{"compound": "amorphous In-Ga-Zn oxide (In:Ga:Zn = 1:3:2)", "system": "O atom (bonded to 2 Ga and 1 Zn; 3.33 Å from the defect) at an O vacancy holding one H (charge -1; as H on metal; the missing O was bonded to 2 Ga and 1 Zn; nearest metals Ga at 1.5 Å, Ga at 1.7 Å, Zn at 2.3 Å, Ga at 3.2 Å and Ga at 3.3 Å)", "method": "DFT (r2SCAN)", "remark": "not checked against measurements; a learned potential made the glass; metals trap two of the electrons, and in HSE06 such forms are almost never as stable as charge +1; without the cell's charged background, about 0.2 eV higher per unit of positive charge; with the core hole its sign may differ", "O 1s binding energy shift in the initial-state approximation, relative to the O mean in the pristine film [eV]": 0.47, "initial-state oxygen 1s core-electron binding energy minus that of the same atom without the defect [eV]": 0.04}
{"compound": "amorphous InGaZnO4 cooled from the melt at 270 K/ps", "system": "O atom (bonded to 2 In and 1 Zn; 2.95 Å from the defect) at interstitial H (charge -1; as a hydroxyl; nearest metals Zn at 2.3 Å, Zn at 2.4 Å, In at 3.0 Å, Ga at 3.0 Å and In at 3.0 Å)", "method": "DFT (r2SCAN)", "remark": "not checked against measurements; a learned potential made the glass; metals trap two of the electrons, and in HSE06 such forms are almost never as stable as charge +1; without the cell's charged background, about 0.2 eV higher per unit of positive charge; with the core hole its sign may differ", "O 1s binding energy shift in the initial-state approximation, relative to the O mean in the pristine film [eV]": -0.42, "initial-state oxygen 1s core-electron binding energy minus that of the same atom without the defect [eV]": -0.08}
{"compound": "amorphous In-Ga oxide (In:Ga = 1:5)", "system": "O atom (bonded to 2 Ga; to 1 In and 2 Ga without the defect; 3.98 Å from the defect) at an O vacancy (charge +2; the missing O was bonded to 1 In and 2 Ga; nearest metals Ga at 1.9 Å, In at 2.2 Å, Ga at 2.3 Å, Ga at 3.2 Å and Ga at 3.3 Å)", "method": "DFT (r2SCAN)", "remark": "not checked against measurements; a learned potential made the glass; without the cell's charged background, about 0.2 eV higher per unit of positive charge; with the core hole its sign may differ", "O 1s binding energy shift in the initial-state approximation, relative to the O mean in the pristine film [eV]": -0.29, "initial-state oxygen 1s core-electron binding energy minus that of the same atom without the defect [eV]": -0.02}
{"compound": "amorphous In-Zn oxide (In:Zn = 1:2)", "system": "O atom (bonded to 2 In and 1 Zn; 3.64 Å from the defect) at an O vacancy holding one H (charge +1; as H on metal; the missing O was bonded to 1 In and 3 Zn; nearest metals Zn at 1.9 Å, Zn at 2.0 Å, In at 2.3 Å, Zn at 2.6 Å and Zn at 3.4 Å)", "method": "DFT (r2SCAN)", "remark": "not checked against measurements; a learned potential made the glass; without the cell's charged background, about 0.2 eV higher per unit of positive charge; with the core hole its sign may differ", "O 1s binding energy shift in the initial-state approximation, relative to the O mean in the pristine film [eV]": -0.49, "initial-state oxygen 1s core-electron binding energy minus that of the same atom without the defect [eV]": 0.14}
{"compound": "a-In–Ga–Zn–O with cation ratio In:Ga:Zn = 4:1:1", "system": "O atom (bonded to 2 In and 1 Ga; 2.97 Å from the defect) at interstitial H (charge +1; as a hydroxyl; nearest metals In at 2.7 Å, Zn at 2.7 Å, Zn at 2.8 Å, In at 2.8 Å and In at 2.9 Å)", "method": "DFT (r2SCAN)", "remark": "not checked against measurements; a learned potential made the glass; without the cell's charged background, about 0.2 eV higher per unit of positive charge; with the core hole its sign may differ", "O 1s binding energy shift in the initial-state approximation, relative to the O mean in the pristine film [eV]": -0.24, "initial-state oxygen 1s core-electron binding energy minus that of the same atom without the defect [eV]": 0.09}
{"compound": "amorphous In-Zn oxide (In:Zn = 1:3)", "system": "O atom (bonded to 1 In and 3 Zn; 3.63 Å from the defect) at an O vacancy holding one H (charge -1; as H on metal; the missing O was bonded to 2 In and 1 Zn; nearest metals Zn at 1.9 Å, In at 2.1 Å, In at 2.2 Å, Zn at 2.6 Å and Zn at 2.9 Å)", "method": "DFT (r2SCAN)", "remark": "not checked against measurements; a learned potential made the glass; it may ionize in a larger cell; metals trap two of the electrons, and in HSE06 such forms are almost never as stable as charge +1; without the cell's charged background, about 0.2 eV higher per unit of positive charge; with the core hole its sign may differ", "O 1s binding energy shift in the initial-state approximation, relative to the O mean in the pristine film [eV]": -0.08, "initial-state oxygen 1s core-electron binding energy minus that of the same atom without the defect [eV]": -0.06}
{"compound": "a-In–Ga–Zn–O with cation ratio In:Ga:Zn = 2:1:1", "system": "O atom (bonded to 1 In, 1 Ga and 1 Zn; 4.00 Å from the defect) at an O vacancy with one H 2.6 Å away (charge -1; as H on metal; the missing O was bonded to 2 In and 2 Zn; the metals nearest to the vacant site are Zn at 1.6 Å, In at 1.9 Å, In at 2.1 Å, Zn at 2.5 Å and Zn at 3.5 Å)", "method": "DFT (r2SCAN)", "remark": "not checked against measurements; a learned potential made the glass; metals trap two of the electrons, and in HSE06 such forms are almost never as stable as charge +1; without the cell's charged background, about 0.2 eV higher per unit of positive charge; with the core hole its sign may differ", "O 1s binding energy shift in the initial-state approximation, relative to the O mean in the pristine film [eV]": -0.67, "initial-state oxygen 1s core-electron binding energy minus that of the same atom without the defect [eV]": -0.19}
{"compound": "amorphous ternary oxide containing indium and gallium in a mole ratio of 3 to 1", "system": "O atom (bonded to 4 In; to 3 In without the defect; 2.83 Å from the defect) at an O vacancy (charge 0; the missing O was bonded to 3 In and 1 Ga; nearest metals In at 1.5 Å, In at 2.4 Å, Ga at 2.5 Å, In at 2.6 Å and In at 2.8 Å)", "method": "DFT (r2SCAN)", "remark": "not checked against measurements; a learned potential made the glass; it may ionize in a larger cell; includes a lasting rearrangement of the glass; with the core hole its sign may differ", "O 1s binding energy shift in the initial-state approximation, relative to the O mean in the pristine film [eV]": -0.18, "initial-state oxygen 1s core-electron binding energy minus that of the same atom without the defect [eV]": 0.38}
{"compound": "a-In–Ga–Zn–O with cation ratio In:Ga:Zn = 1:2:1", "system": "O atom (bonded to 2 Ga and 1 Zn; 3.42 Å from the defect) at an O vacancy holding one H (charge +1; as H on metal; the missing O was bonded to 2 In and 1 Ga; nearest metals Ga at 1.9 Å, In at 2.3 Å, In at 2.3 Å, Zn at 3.0 Å and In at 3.7 Å)", "method": "DFT (r2SCAN)", "remark": "not checked against measurements; a learned potential made the glass; without the cell's charged background, about 0.2 eV higher per unit of positive charge; with the core hole its sign may differ", "O 1s binding energy shift in the initial-state approximation, relative to the O mean in the pristine film [eV]": 0.30, "initial-state oxygen 1s core-electron binding energy minus that of the same atom without the defect [eV]": 0.07}
{"compound": "amorphous ternary oxide containing indium and zinc in a mole ratio of 2 to 1", "system": "O atom (bonded to 4 In; 3.06 Å from the defect) at interstitial H (charge -1; as a hydroxyl; nearest metals In at 2.4 Å, In at 2.7 Å, In at 2.7 Å, In at 3.3 Å and In at 3.4 Å)", "method": "DFT (r2SCAN)", "remark": "not checked against measurements; a learned potential made the glass; it may ionize in a larger cell; metals trap two of the electrons, and in HSE06 such forms are almost never as stable as charge +1; without the cell's charged background, about 0.2 eV higher per unit of positive charge; with the core hole its sign may differ", "O 1s binding energy shift in the initial-state approximation, relative to the O mean in the pristine film [eV]": -0.07, "initial-state oxygen 1s core-electron binding energy minus that of the same atom without the defect [eV]": -0.02}
{"compound": "amorphous In-Ga-Zn oxide (In:Ga:Zn = 3:2:1)", "system": "O atom (neighbours Ga at 1.90 Å (which has 4 O), Ga at 1.94 Å (3 O), Zn at 2.09 Å (4 O), In at 2.12 Å (6 O); 2.84 Å from the defect) at an O vacancy holding one H (charge -1; as H on metal; the missing O was bonded to 1 In, 1 Ga and 1 Zn; nearest metals In at 1.7 Å, Ga at 1.8 Å, Ga at 2.7 Å, Ga at 3.1 Å and In at 3.7 Å)", "method": "DFT (r2SCAN)", "remark": "not checked against measurements; a learned potential made the glass; metals trap two of the electrons, and in HSE06 such forms are almost never as stable as charge +1; includes a lasting rearrangement of the glass; without the cell's charged background, about 0.2 eV higher per unit of positive charge; with the core hole its sign may differ", "O 1s binding energy shift in the initial-state approximation, relative to the O mean in the pristine film [eV]": 0.70, "initial-state oxygen 1s core-electron binding energy minus that of the same atom without the defect [eV]": 0.88}
{"compound": "amorphous ternary oxide containing indium and gallium in a mole ratio of 1 to 1", "system": "O atom (bonded to 3 In and 1 Ga; 3.07 Å from the defect) at an O vacancy (charge +2; the missing O was bonded to 1 In and 2 Ga; nearest metals Ga at 1.9 Å, Ga at 2.1 Å, In at 2.4 Å, In at 3.4 Å and In at 3.6 Å)", "method": "DFT (r2SCAN)", "remark": "not checked against measurements; a learned potential made the glass; without the cell's charged background, about 0.2 eV higher per unit of positive charge; with the core hole its sign may differ", "O 1s binding energy shift in the initial-state approximation, relative to the O mean in the pristine film [eV]": 0.44, "initial-state oxygen 1s core-electron binding energy minus that of the same atom without the defect [eV]": 0.25}
{"compound": "amorphous ternary oxide containing gallium and zinc in a mole ratio of 5 to 1", "system": "O atom (neighbours Ga at 1.85 Å (which has 4 O), Ga at 1.94 Å (4 O), Ga at 2.05 Å (5 O); H at 2.25 Å; 2.25 Å from the defect) at interstitial H (charge -1; as H on metal; nearest metals Zn at 1.6 Å, Ga at 1.8 Å, Ga at 2.7 Å, Ga at 2.8 Å and Ga at 2.8 Å)", "method": "DFT (r2SCAN)", "remark": "not checked against measurements; a learned potential made the glass; usually not the lowest form at this charge; without the cell's charged background, about 0.2 eV higher per unit of positive charge; with the core hole its sign may differ", "O 1s binding energy shift in the initial-state approximation, relative to the O mean in the pristine film [eV]": -0.31, "initial-state oxygen 1s core-electron binding energy minus that of the same atom without the defect [eV]": -0.58}
{"compound": "a-In–Ga–Zn–O with cation ratio In:Ga:Zn = 5:1:6", "system": "O atom (bonded to 4 Zn; 2.57 Å from the defect) at an O vacancy holding one H (charge -1; as H on metal; the missing O was bonded to 2 In and 2 Zn; nearest metals Zn at 2.0 Å, In at 2.0 Å, Zn at 2.2 Å, In at 2.4 Å and Zn at 3.1 Å)", "method": "DFT (r2SCAN)", "remark": "not checked against measurements; a learned potential made the glass; it may ionize in a larger cell; metals trap two of the electrons, and in HSE06 such forms are almost never as stable as charge +1; without the cell's charged background, about 0.2 eV higher per unit of positive charge; with the core hole its sign may differ", "O 1s binding energy shift in the initial-state approximation, relative to the O mean in the pristine film [eV]": 0.10, "initial-state oxygen 1s core-electron binding energy minus that of the same atom without the defect [eV]": 0.07}
{"compound": "amorphous ternary oxide containing indium and gallium in a mole ratio of 2 to 1", "system": "O atom (bonded to 3 In; 1.54 Å from the defect) at an O vacancy (charge +2; the missing O was bonded to 3 In; nearest metals In at 1.8 Å, In at 2.1 Å, In at 2.5 Å, In at 3.3 Å and Ga at 3.3 Å)", "method": "DFT (r2SCAN)", "remark": "not checked against measurements; a learned potential made the glass; includes a lasting rearrangement of the glass; without the cell's charged background, about 0.2 eV higher per unit of positive charge; with the core hole its sign may differ", "O 1s binding energy shift in the initial-state approximation, relative to the O mean in the pristine film [eV]": -0.17, "initial-state oxygen 1s core-electron binding energy minus that of the same atom without the defect [eV]": 0.46}
{"compound": "amorphous Ga-Zn oxide (Ga:Zn = 1:1)", "system": "O atom (bonded to 3 Ga and 1 Zn; to 2 Ga and 2 Zn without the defect; 2.28 Å from the defect) at an O vacancy (charge +2; the missing O was bonded to 2 Ga and 1 Zn; nearest metals Ga at 2.0 Å, Ga at 2.1 Å, Zn at 2.1 Å, Ga at 2.2 Å and Ga at 3.2 Å)", "method": "DFT (r2SCAN)", "remark": "not checked against measurements; a learned potential made the glass; includes a lasting rearrangement of the glass; without the cell's charged background, about 0.2 eV higher per unit of positive charge; with the core hole its sign may differ", "O 1s binding energy shift in the initial-state approximation, relative to the O mean in the pristine film [eV]": 0.77, "initial-state oxygen 1s core-electron binding energy minus that of the same atom without the defect [eV]": 0.40}